DFT results

Hf4TaNbSe6Te6 (P1) | MS0 (remark: doubtful: it includes the strain energy of another functional's geometry) | formation energy -0.87 eV/atom
Au2CdSnS4 (gold cadmium tin sulfide) (Pmn2_1, #31) | PET-OMat-S (machine-learned potential) | formation energy -0.26 eV/atom
PbCdS2 (lead cadmium sulfide) (P3m1, #156) | PET-MAD-S 1.6 (machine-learned potential) | formation energy -0.62 eV/atom
Nb5Fe intermetallic (C2/m, #12) | SevenNet-l3i5 (machine-learned potential) | formation energy 0.03 eV/atom
Pb2FeH6 (lead iron hydride) (Fm-3m, #225) | HSE06 | formation energy 0.27 eV/atom
Cd4SnSe5 (R-3m) | PET-OMat-S (machine-learned potential) | formation energy -0.47 eV/atom
TiMnCo2 intermetallic (P4/mmm, #123) | MS0 (remark: doubtful: it includes the strain energy of another functional's geometry) | formation energy -0.53 eV/atom
Sn4GaS8 (tin gallium sulfide) (F-43m, #216) | MS0 | formation energy -0.34 eV/atom
α-CF4 | rev-vdW-DF2 | formation energy -1.85 eV/atom
Pd2Bi intermetallic (Cmc2_1, #36) | r2SCAN | formation energy -0.23 eV/atom
Y6ScInN8 (P2/m) | PBEsol | formation energy -1.64 eV/atom
RuPt6Ni (P4/mmm) | AM05 (remark: doubtful: it includes the strain energy of another functional's geometry) | formation energy 0.01 eV/atom
SrCu2O4 (strontium copper oxide) (I4_1/a, #88) | LAK (remark: doubtful: it includes the strain energy of another functional's geometry) | formation energy -1.59 eV/atom
Li2SnGeS4 (Cm) | HSE06 | formation energy -0.83 eV/atom
Pd2Ni2GeTa (P4mm, #99) | PBEsol | formation energy -0.23 eV/atom
PdNi2Cd intermetallic (P4/mmm, #123) | PET-OMat-S (machine-learned potential) | formation energy 0.03 eV/atom